Calculated properties

| crystal | symmetry | functional | bulk elastic modulus [GPa] |
|---|---|---|---|
| MgLaCuGa2 | I-4m2 | MACE-MPA-0 (machine-learned potential) | 60 |